rVV10 run on Ti2SSeTe2 in Pm, #6, on the lattice of Hf2SSeTe2 finished: calculated E_gap = 0.00 eV
PBEsol run on Rb2InH5 in I4mm, #107 finished: reciprocal of the direction-averaged inverse hole effective mass = 0.925 m_0